Q: What does r2SCAN+U give for orthorhombic HfV₃O₉ (space group Ama2)?
A: The density is 3.22 g cm⁻³ and the formation energy with respect to competing phases is 75 meV/atom.

Task: estimate the hybrid DFT (HSE06) result for triclinic K₆CuSi₂O₈ (space group P1̄).
Answer: calculated bandgap energy 3.81 eV

Task: estimate the DFT (r2SCAN) result for La2O (space group Fd-3m).
Answer: magnetization M 0.40 Bohr magnetons per atom

Task: estimate the hybrid DFT (HSE06) result for As (space group I213).
Answer: calculated bandgap energy 1.17 eV
Experiment gives As (grey amorphous) a band gap of 1.2 eV (300 K).